DFT results

Au2GaBi (#12) was studied in r2SCAN, where its nearest neighbours (Au–Ga) equals 2.64 Å and its nearest neighbours (Au–Bi) equals 3.00 Å. K3LuB24 (Amm2) was studied in r2SCAN, where its nearest neighbours (B–B) equals 1.63 Å, its nearest neighbours (Lu–B) equals 2.66 Å and its nearest neighbours (K–B) equals 3.05 Å.